Calculated properties

Calculations on the reaction Ti(N(CH3)2)2(NH3)* → Ti(HN(CH3)2)(N(CH3)2)(NH2)* on N/Ti-terminated TiN(100) with rev-vdW-DF2 (remark: this method puts whole depositions too far uphill) yield a surface reaction energy ΔE, each adsorbate in its own cell of -0.05 eV.

Calculations on a Ta-on-Ce substitution in ceria (CeO2) (Fm-3m) with DD-RSH-CAM (remark: this charge state isn't settled) yield a r_min(Ta–O), charge state q = +2 of 1.90 Å, an off-centre displacement of the Ta atom at charge +2 of 0.30 Å, a r_min(Ta–O), charge state q = +1 of 1.90 Å, an off-centre displacement of the Ta atom at charge +1 of 0.01 Å, a r_min(Ta–O), charge state q = 0 of 1.89 Å and an off-centre displacement of the Ta atom at charge 0 of 0.01 Å.

With dielectric-dependent range-separated hybrid r2SCAN, we obtain for Hf-substitutional Mn in freestanding ML 1T-HfSe2 a favoured charge state q for EF in the middle of the gap of -1 e, a highest stable charge state of 0.00 e and a minimum stable defect charge q_min of -2 e.

With HSE06 on r2SCAN geometries, we obtain for a Ga atom (bonded to 4 O; 2.80 Å from the defect) at an O vacancy holding two H (charge +2; as one H on metal and a hydroxyl; the missing O was bonded to 3 Ga; nearest metals Ga at 2.0 Å, Ga at 2.2 Å, Ga at 2.6 Å, Ga at 3.2 Å and Ga at 3.4 Å) in amorphous indium-gallium oxide (1:5 In:Ga) (remark: such values missed their lab check; a learned potential made the glass) a ⁷¹Ga quadrupolar coupling constant C_Q of 10.6 MHz.

Calculations on an O atom (bonded to 1 In and 3 Ga; 2.63 Å from the defect) at interstitial H (charge -1; as a hydroxyl; nearest metals Ga at 2.5 Å, In at 2.5 Å, Ga at 2.6 Å, Ga at 3.0 Å and Ga at 3.0 Å) in amorphous mixed oxide of indium, gallium and zinc in the atomic proportions 2:3:1 with LAK on r2SCAN geometries (remark: such values missed their lab check; a learned potential made the glass; it may ionize in a larger cell; metals trap two of the electrons, and in HSE06 such forms are almost never as stable as charge +1) yield a C_Q(¹⁷O) of 3.41 MHz.

With B2GP-PLYP-D3(BJ)//ωB97X-D3(BJ), we obtain for the gas-phase dissociative electron attachment e⁻ + Co(acac)2 → Co(acac)⁻ + acac (acac: acetylacetonato) (remark: not checked against measurements) a thermodynamic threshold energy at 0 K of 4.54 eV.

With transition-state theory on rev-vdW-DF2//r2SCAN+rVV10, we obtain for the reaction N-H* + HfI4 → N-HfI3* + HI on β-Si3N4(0001) with mixed OH/NH termination (6.0 and 6.0 groups per nm², respectively) (10 Pa gas pressure, 1.50 nm² cell) (remark: this method missed its lab check on sticking probabilities; includes a surface proton's move; other bonds change too; the saddle may be that of another motion; the slab has a lower form; with estimated vibrations) a log10 of net reaction events per site per second at 150 °C, disregarding competing reactions of -11.6, a log10 of net reaction events per site per second at 250 °C, disregarding competing reactions of -9.5, a log10 of net reaction events per site per second at 350 °C, disregarding competing reactions of -8.2 and a log10 of net reaction events per site per second at 450 °C, disregarding competing reactions of -7.2.

With DFT (r2SCAN), we obtain for an In atom (bonded to 6 O; 3.96 Å from the defect) at an O vacancy (charge +2; the missing O was bonded to 1 In, 1 Ga and 1 Zn; nearest metals In at 2.2 Å, Zn at 2.3 Å, Ga at 2.8 Å, Zn at 3.1 Å and Zn at 3.4 Å) in amorphous In-Ga-Zn oxide (In:Ga:Zn = 1:1:4) (remark: such values missed their lab check, which had only other elements; a learned potential made the glass) a C_Q(¹¹⁵In) of 151 MHz and an electric-field-gradient (EFG) asymmetry η of 0.62.

Calculations on the O self-interstitial complexed with a Sn-on-Si substitution in quartz (O2Si) (P3221) (charge +1, spin 1/2, about C1 symmetry, nucleus: Si with 4 O at 1.61 to 1.62 Å, 3.67 Å from the atom with the most spin) with PBEsol on HSE06 geometries (remark: the isotropic part lacks core polarization) yield a ²⁹Si isotropic hyperfine coupling constant of 0.53 MHz and a ²⁹Si dipolar hyperfine coupling T (A∥ = a_iso + 2T) of -0.26 MHz.

With r2SCAN+rVV10, we obtain for the reaction TiCl4 → TiCl3* + Cl* at a full inhibitor layer of bis(dimethylamino)dimethylsilane (bound by SiMe2(NMe2)2 → SiC6H17N2* + ½ H2; 1.9 per nm²), less one molecule per cell, on pristine Ru(0001) (simulation cell cross-section 1.57 nm²) a Bader atomic charge of the Ru atom taking part in the reaction, at the transition state of 0.06 e, a Bader atomic charge of the Ti atom taking part in the reaction, at the transition state of 1.68 e and a Bader atomic charge of the Cl atom taking part in the reaction, at the transition state of -0.59 e.

Calculations on the elementary step AlH3Cl* + * → AlH2Cl* + H* on Al3Ta(110) with Al termination with r2SCAN+rVV10//rev-vdW-DF2 (remark: the same calculation in rev-vdW-DF2 missed its lab check) yield a transition-state energy relative to the adsorbed reactant of 0.22 eV.

With ωB97M-V/SMD//B3LYP-D4 with 12 explicit outer waters, we obtain for the loss of H⁺ and H2O from [Sn(H2PO4)(H2O)4]⁺ to give [Sn(HPO4)(H2O)3] in water (ligand, in any protonation state: phosphate) (remark: this method missed its lab check; the method's mean absolute error on like measurements is 1.6 log units) an acid ionization constant (pK_a) at 25 °C of 1.6 and a standard reaction Gibbs energy at 25 °C of 9.0 kJ mol⁻¹.

With ωB97M-V without VV10//ωB97X-D3(BJ), we obtain for gaseous Pt(CO)2(OH2) (name: aquadicarbonylplatinum) a molecular dipole moment of 3.97 D.

With CCSD(T)//ωB97X-D3(BJ), we obtain for the gas-phase DEA pathway from SiH2(OH) to the fragment anion OH⁻ and its neutral counterpart SiH2 (remark: not checked against measurements) a thermodynamic threshold energy at 0 K of 2.44 eV.

Calculations on HfI4 adsorbed on a full inhibitor layer of bis(dimethylamino)dimethylsilane (bound by SiMe2(NMe2)2 → SiC4H12N* + C2H6N*; 1.3 per nm²), less one molecule per cell, on bare W(110) (1.48 nm² cell) with optB88-vdW//r2SCAN+rVV10 (remark: not checked against measurements) yield a ΔE_ads for the molecularly adsorbed state (negative = stable) of -3.80 eV.

Calculations on reacted acetylacetone (enol) (split into C5H7O (on Ta) and OH (on Ta)) on bare cubic TaN(100), distorted (coverage 0.65 per nm²) with r2SCAN on r2SCAN+rVV10 geometries (remark: the thin slab distorts; the surface is metastable, as it has a lower form; other products may be lower) yield a work function Φ of the adsorbate/substrate system of 3.28 eV.